DFT results

Ca2Pd4As3 (P-62m); r²SCAN; theoretical density 7.25 g cm⁻³; energy above the convex hull of competing phases 14 meV/atom; E$_{coh}$ 4.10 eV atom⁻¹; D(E$_F$) 0.61 per eV per atom
La3Ni3Zn (Cmcm); r2SCAN+rVV10; theoretical density 7.56 g cm⁻³; energy above the convex hull of competing phases -2 meV/atom; E$_{coh}$ 4.45 eV atom⁻¹; D(E$_F$) 0.74 per eV per atom
Ba$_3$MgTl (Cmcm); r2SCAN+rVV10; theoretical density 4.87 g cm⁻³; energy above the convex hull of competing phases 23 meV/atom; E$_{coh}$ 2.43 eV atom⁻¹; D(E$_F$) 0.65 per eV per atom
Sr$_8$Cr$_7$MoO$_{32}$ (P1); r²SCAN; theoretical density 4.00 g cm⁻³; energy above the convex hull of competing phases 8 meV/atom; E$_{coh}$ 5.39 eV atom⁻¹
InAl3As4 (P-43m); r²SCAN; theoretical density 4.26 g cm⁻³; energy above the convex hull of competing phases 11 meV/atom; E$_{coh}$ 3.64 eV atom⁻¹
TiFeCoGe (F$\bar{4}$3m); r²SCAN; theoretical density 7.98 g cm⁻³; energy above the convex hull of competing phases 82 meV/atom; E$_{coh}$ 4.87 eV atom⁻¹; D(E$_F$) 0.27 per eV per atom
FeCo$_3$Al$_2$ (P$\bar{3}$m1); r²SCAN; theoretical density 7.01 g cm⁻³; energy above the convex hull of competing phases 26 meV/atom; E$_{coh}$ 4.75 eV atom⁻¹; D(E$_F$) 0.34 per eV per atom
TbAl (Cmcm), no spin; r²SCAN; theoretical density 6.21 g cm⁻³; D(E$_F$) 0.989 per eV per atom [expt.: TbAl (Pbcm): density 6.621 g/cm³ (X-ray density)]
Ag$_5$Sn$_2$ (C2/c); r²SCAN; theoretical density 9.52 g cm⁻³; energy above the convex hull of competing phases 62 meV/atom; E$_{coh}$ 2.92 eV atom⁻¹; D(E$_F$) 0.28 per eV per atom
SrAl$_4$O$_7$ (C2/c); r2SCAN+rVV10; theoretical density 3.28 g cm⁻³; energy above the convex hull of competing phases 30 meV/atom; E$_{coh}$ 6.42 eV atom⁻¹ [expt.: SrAl4O7 (β, orthorhombic, Cmme): density 4.84 g/cm³ (single crystal, X-ray density, phase prepared at high pressure)]
Ho$_8$Cr$_7$TeO$_{32}$ (I222); r2SCAN+U; theoretical density 6.10 g cm⁻³; energy above the convex hull of competing phases 47 meV/atom
TaBe (Cmcm); GGA-PBEsol; theoretical density 12.29 g cm⁻³; energy above the convex hull of competing phases 23 meV/atom; D(E$_F$) 0.66 per eV per atom
BaNb$_8$O$_{14}$ (Pbam); r²SCAN; theoretical density 6.39 g cm⁻³; energy above the convex hull of competing phases -26 meV/atom; E$_{coh}$ 6.83 eV atom⁻¹
BaGa$_2$Se$_4$ (P4/nbm); r2SCAN+rVV10; theoretical density 4.94 g cm⁻³; E$_{coh}$ 4.00 eV atom⁻¹ [expt.: BaGa2Se4 (SrAl2Se4 type, Cccm): density 4.78 g/cm³ (directly measured density)]
Hf$_2$Zr$_2$O (P4/mmm); r²SCAN; theoretical density 9.98 g cm⁻³; energy above the convex hull of competing phases 55 meV/atom; E$_{coh}$ 6.55 eV atom⁻¹; D(E$_F$) 0.67 per eV per atom
Ga$_2$GeO$_5$ (Cmcm); r²SCAN; theoretical density 5.67 g cm⁻³; energy above the convex hull of competing phases 56 meV/atom; E$_{coh}$ 4.90 eV atom⁻¹ [expt.: Ga2GeO5 (Pnnm): density 4.98 g/cm³]
Ag2CuFeO4 (P2/m); r2SCAN+U; theoretical density 6.85 g cm⁻³; energy above the convex hull of competing phases 20 meV/atom
beta-TeO$_3$; r²SCAN; theoretical density 6.32 g cm⁻³; energy above the convex hull of competing phases -52 meV/atom; E$_{coh}$ 3.63 eV atom⁻¹ [expt.: density 5.07 g/cm³]
Fe48Sn15Ge (Fmm2); r²SCAN; theoretical density 8.38 g cm⁻³; energy above the convex hull of competing phases 70 meV/atom; E$_{coh}$ 4.26 eV atom⁻¹; D(E$_F$) 0.55 per eV per atom
EuOBr (P4/nmm); r2SCAN+rVV10; theoretical density 6.71 g cm⁻³; energy above the convex hull of competing phases -111 meV/atom; E$_{coh}$ 4.99 eV atom⁻¹; D(E$_F$) 0.25 per eV per atom [expt.: density 6.67 g/cm³]
CuAu4Ga (Cmmm); r²SCAN; theoretical density 15.81 g cm⁻³; energy above the convex hull of competing phases 22 meV/atom; E$_{coh}$ 3.46 eV atom⁻¹; D(E$_F$) 0.30 per eV per atom
fcc Tl, no spin; r²SCAN; theoretical density 11.39 g cm⁻³; E$_{coh}$ 2.07 eV atom⁻¹; D(E$_F$) 0.593 per eV per atom [expt.: Tl (P63/mmc): cohesive energy 182.2 kJ/mol (sublimation enthalpy to atoms); Tl (hcp, P63/mmc): density 11.85 g/cm³ (298 K)]
Co$_8$CP$_{24}$ (Pmmm), no spin; r²SCAN; theoretical density 4.41 g cm⁻³; E$_{coh}$ 4.24 eV atom⁻¹
Nd$_2$Au$_2$Zn$_{15}$ (R$\bar{3}$m); r²SCAN; theoretical density 8.92 g cm⁻³; energy above the convex hull of competing phases 7 meV/atom; D(E$_F$) 0.32 per eV per atom